Simulation summary

surface reaction TiHF_ads → TiF_ads + H_ads on TiN(100), N/Ti termination; rev-vdW-DF2; Ti-H bond length in the transition state (breaking bond): 4.14 Å; ν_imag of the transition state (magnitude, slab frozen): 69 1/cm; net Bader charge on the adsorbate in the activated complex: -0.13 e; zero-point energy contribution to the forward activation barrier: -0.04 eV